Computed values

Compound; Case; Functional; Remark; Shear soliton width (Frenkel-Kontorova model) [nm]
a parallel bilayer of MoS2 sliding from AbA BcB to AbA CaC stacking; under a vertical pressure of 8 GPa, sites lettered from the bottom, anions in capitals; rev-vdW-DF2; "the same calculation in r2SCAN+rVV10 missed its lab check; sensitive to the choice of valence shells"; 1.98
a bilayer of α-In2Se3 (fourfold side up) on α-In2Se3 (fourfold side down) sliding from AbBcA BaCcB to AbBcA CbAaC stacking; sites lettered from the bottom, anions in capitals; optB86b-vdW; "the same calculation in r2SCAN+rVV10 missed its lab check; a layer's own planes slip at some shifts, so it may keep its form only by symmetry; sensitive to the choice of valence shells"; 3.19